First-principles data

r²SCAN run on tetragonal Rb2MgZnF6 (P4/mmm) finished: shortest Mg–F distance = 2.02 Å, shortest Zn–F distance = 2.04 Å, shortest Rb–F distance = 2.89 Å
r²SCAN run on hexagonal Hf6CoBi2 (P-62m) finished: average net Bader charge per Hf atom = 0.92 e, average net Bader charge per Co atom = -2.19 e, average net Bader charge per Bi atom = -1.65 e
r²SCAN run on monoclinic BaSF6 (C2) finished: density of states effective mass for electrons = 2.8 m_e, NC (300 K) = 1.2e+20 cm⁻³, E_CB2 − E_CB1 = 1.57 eV, effective mass (holes) = 5.5 m_e, m*_DOS,h = 7.5 m_e, NV (300 K) = 5.1e+20 cm⁻³
r²SCAN run on monoclinic Y6GaP2S3 (C2/m) finished: second-order elastic constant C44 = 82.9 GPa, second-order elastic constant C55 = 48.8 GPa, second-order elastic constant C66 = 45.2 GPa, second-order elastic constant C15 = 15.4 GPa, second-order elastic constant C25 = -9.3 GPa, second-order elastic constant C35 = -6.6 GPa
r2SCAN+rVV10 run on monoclinic SrTa2S6 (C2/m) finished: second-order elastic constant C44 = 12.0 GPa, second-order elastic constant C55 = 25.7 GPa, second-order elastic constant C66 = 22.3 GPa, second-order elastic constant C15 = 14.0 GPa, second-order elastic constant C25 = 5.1 GPa, second-order elastic constant C35 = -9.4 GPa
r²SCAN run on Ba2Pt4ZnGa3 (P-4m2) finished: principal EFG component Vzz at the Ba site = 1.60 ×10²¹ V/m², EFG asymmetry parameter η at the Ba site = 0.08, absolute value of eQV_zz/h at the barium nucleus = 9.14 MHz, frequency of the uppermost Ba NQR line = 4.57 MHz, principal EFG component Vzz at the Zn site = 3.07 ×10²¹ V/m², EFG asymmetry parameter η at the Zn site = 0.00
r2SCAN+rVV10 run on triclinic C20H20N4 (P-1) finished: average net Bader charge per C atom = 0.20 e, average net Bader charge per H atom = 0.04 e, average net Bader charge per N atom = -1.20 e
r2SCAN+rVV10 run on monoclinic Rb2HgAuI6 (C2/m) finished: electron band mass = 0.95 m_e
r²SCAN run on Ba3BiRu2O9 (C2/c) finished: electron occupation of the 4d subshell per ruthenium atom = 5.7, occupied Ru 4d band center relative to the valence band maximum = -4.22 eV, electron occupation of the 2p subshell per oxygen atom = 5.0, occupied O 2p band center relative to the valence band maximum = -3.35 eV
r²SCAN run on monoclinic TiV2Pd8 (C2/m) finished: g(EF) = 0.76 per eV per atom
r²SCAN run on GdPd2Si (Pnma) finished: logarithmic volume derivative of the magnetic moment = 0.01, B = 131 GPa
r²SCAN run on hexagonal Sr3AuIn3Ge2 (P-62m) finished: G-modulus = 34.8 GPa, modulus of elasticity = 84.9 GPa, Poisson ratio = 0.22, calculated density = 6.71 g/cm³, B = 50.7 GPa, universal elastic anisotropy index = 0.17